Computed values

Calculations on Ir4 Sc5 Sn1 (P4/m, tetragonal) with PBEsol yield a volumetric mass density of 10.70 g/cm³, a formation energy with respect to competing phases of 63 meV per atom and a DOS at EF of 0.57 per eV per atom.

Calculations on Ra4 Te3 (R-3m, rhombohedral) with r2SCAN yield a volumetric mass density of 5.65 g/cm³, a formation energy with respect to competing phases of 66 meV per atom, a cohesive energy per atom of 3.46 eV per atom and a DOS at EF of 0.38 per eV per atom.

Measurements on Cr2GeC (211 MAX phase, P63/mmc) find a density of 6.9 g/cm³. With r2SCAN, we obtain for Cr2GeC (Pmmn) a volumetric mass density of 6.54 g/cm³, a formation energy with respect to competing phases of 122 meV per atom, a cohesive energy per atom of 4.54 eV per atom and a DOS at EF of 0.61 per eV per atom.

Calculations on Na1 Se6 Zr3 (P-31m, trigonal) with r2SCAN yield a volumetric mass density of 4.68 g/cm³, a formation energy with respect to competing phases of -3 meV per atom, a cohesive energy per atom of 4.92 eV per atom and a DOS at EF of 0.36 per eV per atom.

With r2SCAN+rVV10, we obtain for Ba1 Ge2 Ni2 (I4/mmm, tetragonal) a volumetric mass density of 6.67 g/cm³, a formation energy with respect to competing phases of 30 meV per atom, a cohesive energy per atom of 4.53 eV per atom and a DOS at EF of 0.54 per eV per atom.

With r2SCAN, we obtain for Ba3 H9 La1 (P3m1, trigonal) a volumetric mass density of 4.04 g/cm³, a formation energy with respect to competing phases of 35 meV per atom and a cohesive energy per atom of 3.01 eV per atom.

With PBEsol, we obtain for Ca3Ga2Ge3O12 (Ia-3d) a volumetric mass density of 4.84 g/cm³ and a formation energy with respect to competing phases of -40 meV per atom.

With r2SCAN+rVV10, we obtain for Cs7 S18 Sc15 (R-3, rhombohedral) a volumetric mass density of 2.81 g/cm³, a formation energy with respect to competing phases of 59 meV per atom, a cohesive energy per atom of 4.96 eV per atom and a DOS at EF of 0.46 per eV per atom.

With r2SCAN, we obtain for Mg1 Pd1 S1 (F-43m, cubic) a volumetric mass density of 5.04 g/cm³, a formation energy with respect to competing phases of 642 meV per atom, a cohesive energy per atom of 3.40 eV per atom and a DOS at EF of 0.25 per eV per atom.

Calculations on BaW6N9 (P-62m) with r2SCAN yield a volumetric mass density of 10.96 g/cm³, a formation energy with respect to competing phases of -14 meV per atom, a cohesive energy per atom of 6.47 eV per atom and a DOS at EF of 0.15 per eV per atom.

With r2SCAN, we obtain for As4 Hf3 Si2 (Pmmn, orthorhombic) a volumetric mass density of 9.18 g/cm³, a formation energy with respect to competing phases of 5 meV per atom, a cohesive energy per atom of 5.22 eV per atom and a DOS at EF of 0.26 per eV per atom.

Calculations on Hf1 Mg1 Te3 (R-3, rhombohedral) with r2SCAN+rVV10 yield a volumetric mass density of 6.55 g/cm³, a formation energy with respect to competing phases of 76 meV per atom and a cohesive energy per atom of 4.13 eV per atom.